First-principles data

formula & case & method & remark & shortest bond from adsorbate O to surface Ta [Å] \\
\hline
HCHO/cubic TaN(100) adsorption system (bare surface, distorted) & coverage 0.65 per nm², intact & vdW-DF2 & the thin slab distorts; the surface is metastable, as it has a lower form & 1.94 \\